Simulation summary

| Formula | Symmetry | System | Functional | Result |
|---|---|---|---|---|
| PbSnSe<sub>2</sub> | R-3m, no. 166 | (11-20)-oriented surface, film 4.3 angstroms in thickness | DFT-PBE | avg. NN distance r<sub>NN</sub> 2.791 Å; film thickness measured between the outermost atomic centers 2.014 Å; minimum interatomic distance 2.765 Å |
| GaAlO<sub>3</sub> | R3m, no. 160 | 2D slab, 1 monolayer | PBE+D3(BJ) | avg. NN distance r<sub>NN</sub> 1.832 Å; thickness d from the bottommost to the topmost atom 4.452 Å; cell parameter a 2.988 Å |